## HgIn2PbI2Cl2 (No. 8)
PET-OMat-S+D3(BJ) (machine-learned potential) results
transverse speed of sound in a polycrystal: 1.067 km/s
elastic Debye temperature: 110.2 K

## Sr4SbAsBr2 (No. 119)
r2SCAN results
transverse speed of sound in a polycrystal: 2.092 km/s
elastic Debye temperature: 211.3 K